rev-vdW-DF2 run on hydroxylated α-Al₂O₃(0001) slab bearing 15.3 bridging OH per square nanometer of surface, band of the bend of CH bonded to two C (the 7th highest in wavenumber of 9 such; one mode per cell) at the reacting site after the step O-H* + SiPh(OMe)3 → O-SiPh(OMe)2* + MeOH, cell area 1.4 nm² (remark: such values missed their lab check in r2SCAN+rVV10; the product may have lower forms) finished: harmonic wavenumber = 846 cm-1
r2SCAN+rVV10 on r2SCAN geometries run on clean Mo(110) surface after addition of 21.5 H/nm², recoil ejection of MoH from the surface, outward normal recoil on the MoH moiety as a whole, bridging ligands shared with neighbours included, surface coordination 10 Mo-Mo/3 Mo-H/1 H-Mo, Mo 1.17 Å down from the highest atom, 0.84 nm² surface cell, 0 K (remark: the same calculation in r2SCAN missed its lab check on differences between elements' cohesive energies) finished: frozen-atom removal energy (to take neutral MoH far away with every atom frozen) = 9.49 eV
HSE06 run on monoclinic HfO₂, calcium substituting for hafnium adjacent to tungsten substituting for hafnium, charge -2, spin 1, about C1 symmetry, nucleus: Hf with 7 O at 2.05 to 2.23 Å, 3.41 Å from the atom with the most spin (remark: hardly checked against measurements for such a metal; the isotropic part lacks core polarization) finished: principal ¹⁷⁷Hf hyperfine value (smallest in size) = 4.49 MHz, principal ¹⁷⁷Hf hyperfine value (middle in size) = 4.77 MHz, principal ¹⁷⁷Hf hyperfine value (largest in size) = 5.10 MHz
DD-PBE0 + transition-state theory with r2SCAN prefactors run on O_i in a-In-Zn-O (In:Zn = 5:1), average over sites (remark: a learned potential made the glass; not checked against measurements; it may sooner change its charge at most sites; a lower hop is often missed) finished: log10 of the lowest-barrier hop's rate per second (charge -2, the spare oxide ion moves on, at 100 °C) = 1.4, log10 of the lowest-barrier hop's rate per second (charge -2, the spare oxide ion moves on, at 250 °C) = 4.7, log10 of the lowest-barrier hop's rate per second (charge -2, the spare oxide ion moves on, at 400 °C) = 6.6
PBEsol on r2SCAN+rVV10 geometries run on Pca2_1 HfO₂ (001) slab in vacuum (6 cation layers), polar axis [001], 1×2 slab with 2 OH⁻ added to the positively poled face and 2 H⁺ to the negatively poled face, 1 Hf replaced by Mg and 1 O removed per 52 Å² cell, Mg in the outermost cation layer of the negatively poled face (remark: the same calculation in r2SCAN+rVV10 missed its lab check; the doped film is only metastable with the dopants in the middle; includes a lasting rearrangement of the host with the dopants in the middle; includes a rearrangement of a face with the dopants in the middle) finished: segregation energy from the film's middle (negative if favorable) = -0.559 eV per Mg
HSE06-D3(BJ)//r2SCAN+rVV10 run on α-cristobalite SiO₂(101) with a single-silanol density of 4.9 nm⁻², reaction O-Mg(C5H5)* + H2 → O-MgH* + CpH (co-reactant's ligand exchange; following O-H* + MgCp2 → O-Mg(C5H5)* + CpH; the grafted Mg is bonded to one O and one OH of the surface), 1.63 nm² supercell (remark: not checked against measurements) finished: adsorption energy before reaction (negative if bound) = -0.07 eV, reaction energy (from the separated reactants to the separated products) = 1.27 eV, reaction energy (from the separated reactants to the adsorbed products, before desorption) = 0.60 eV, desorption energy of the gaseous product = 0.67 eV
r2SCAN ΔSCF on r2SCAN+rVV10 geometries run on bare (010) β-Ga₂O₃, Si atom (in Cl4Si2; bonded to 2 Cl and Si, and to O of the surface; Si-Cl 2.05 to 2.09 Å, Si-Si 2.36 Å, Si-surface O 1.64 Å) of reacted Si2Cl6 (split into Cl4Si2 (on O) and 2 × Cl (on Ga)), at a coverage of 0.73/nm² (remark: its lab check passed, but had no case like this; the surface is metastable, as it has a lower form; other products may be lower) finished: core-level Si 2p3/2 binding energy (from the vacuum level of the adsorbate-free surface, calibrated to one measured line) = 107.75 eV
PBEsol run on bare Ru(0001), band of the antisymmetric Ru-O stretch of O bonded to two Ru (one mode per cell) at the reacting site after the step RuO4 → RuO3* + O*, 1.0 nm² cell (remark: the product may have lower forms) finished: mean length of the stretching bonds = 1.919 Å